DFT results

amorphous InGaZnO_x (In/Ga/Zn molar ratio 1/3/6), Zn atom (neighbours O at 1.85, 1.90 and 1.92 Å; nearest metal Zn at 3.07 Å; 2.31 Å from the defect) at an O vacancy (charge +2; the missing O was bonded to 1 Ga and 3 Zn; nearest metals Zn at 2.3 Å, Zn at 2.5 Å, Zn at 2.6 Å, Ga at 2.8 Å and Zn at 3.2 Å) / HSE06 on r2SCAN geometries (remark: such values missed their lab check; a learned potential made the glass; includes a lasting rearrangement of the glass) / quadrupole coupling C_Q of ⁶⁷Zn: 55.7 MHz / field-gradient asymmetry η: 0.13
amorphous In-Ga-O with In:Ga = 2:1, In atom (with a share of the trapped electrons; neighbours O at 2.06, 2.08, 2.29, 2.29 and 2.55 Å; nearest metal In at 2.83 Å; 2.67 Å from the defect) at interstitial H (charge -1; as a hydroxyl; nearest metals Ga at 2.5 Å, In at 2.6 Å, In at 2.7 Å, Ga at 2.8 Å and In at 3.5 Å) / r2SCAN meta-GGA (remark: not checked against measurements; a learned potential made the glass; it may ionize in a larger cell; metals trap two of the electrons, and in HSE06 such forms are almost never as stable as charge +1; without the cell's charged background, about 0.2 eV higher per unit of positive charge; with the core hole its sign may differ) / initial-state In 1s binding-energy shift (relative to its element's mean in the defect-free film): 0.17 eV / initial-state In 1s binding-energy shift (relative to the same atom without the defect): 0.61 eV
bare GaN(10-10), intact adsorbed Si2Cl6, coverage 1.01 per nm² / r2SCAN on r2SCAN+rVV10 geometries (remark: partly dissociated, with a bond stretched by over 18%; at best metastable, as a reacted form is lower) / shift of the vacuum level by the adsorbate (relative to the adsorbate-free surface): 0.07 eV
Ge(001)–GeO2 interface, Ge dangling bond (backed by three Ge) (charge -1; 0.6 Å into the Ge from the interface; nearest its centre are Ge at 0.0 Å, Ge at 2.5 Å and Ge at 2.5 Å) in a stack / PBEsol on HSE06 geometries (remark: atoms' shifts narrowly missed their lab check; one small model of the interface) / initial-state Ge 2p binding-energy shift caused by the defect (one atom 0.0 Å from the defect's centre): -0.68 eV / initial-state Ge 2p binding-energy shift caused by the defect (one atom 2.5 Å from the defect's centre, the lower in value of 2 sorts there): -0.45 eV / initial-state Ge 2p binding-energy shift caused by the defect (mean over 2 atoms 2.5 Å from the defect's centre, the higher in value of 2 sorts there): -0.39 eV / initial-state O 1s binding-energy shift caused by the defect (one atom 3.2 Å from the defect's centre, the lower in value of 2 sorts there): -0.36 eV / initial-state O 1s binding-energy shift caused by the defect (one atom 3.2 Å from the defect's centre, the higher in value of 2 sorts there): -0.21 eV / initial-state O 1s binding-energy shift caused by the defect (one atom 3.5 Å from the defect's centre): -0.23 eV
fluorinated wurtzite ZnO(10-10), with 11.9 F per nm², ligand transfer F* + BF2Cl → Cl* + BF3, which hands Cl to a top Zn atom (originally bonded to 4 F and 1 O), 1.34 nm² cell / rev-vdW-DF2//r2SCAN+rVV10 (remark: not checked against measurements; the surface is metastable, as it has a lower form) / adsorption energy before reaction (negative if bound): -0.75 eV / reaction energy (from the separated reactants to the separated products): -1.12 eV / reaction energy (from the separated reactants to the adsorbed products, before desorption): -1.69 eV / desorption energy of the gaseous product: 0.57 eV
bare Mo(110), band of the C-O stretch of CO bonded to W (2 modes per cell) at the reacting site after the step W(CO)6 → W(CO)5* + CO*, 1.1 nm² cell / DFT (PBEsol) (remark: the product may have lower forms) / mean length of the stretching bonds: 1.153 Å
H-passivated Si(110) slab, one H per top Si atom, with 1.6 HF per square nanometre adsorbed on it, reaction HF(g) → HF(surface, split or whole), cell area 1.25 nm² / HSE06//r2SCAN+rVV10 (remark: r2SCAN+rVV10 missed its lab check on metals; a rebuilt layer, which a real surface needn't reach) / mean reaction energy (from 0.8 per nm² up to this coverage): -1.23 eV
reaction Ir(C2H4)2(acac)* → Ir(CH3C(O)CC(CH3)O)(C2H4)2* + H* on Ir(211) precovered with 7.7 O per nm², 1.82 nm² cell, acac: acetylacetonate / harmonic transition-state theory on optB88-vdW//rev-vdW-DF2 (remark: the same calculation in rev-vdW-DF2 missed its lab check on clean surfaces' barriers; may be too fast, as any rise to the separated fragments isn't counted) / log10 of the forward rate constant in s⁻¹ (200 °C): -6.0 / log10 of the forward rate constant in s⁻¹ (300 °C): -2.9 / log10 of the forward rate constant in s⁻¹ (400 °C): -0.7 / log10 of the reaction probability per collision from the gas (300 °C, if the layer doesn't block it): -1.2